Calculations on BaCaSbBr (space group R-3m) with PBEsol yield a conduction-band effective mass of 0.64 m₀.

With LDA, we obtain for Cs₂TeO₄ (space group I4/mmm, No. 139) a conduction-band effective mass of 0.71 m₀.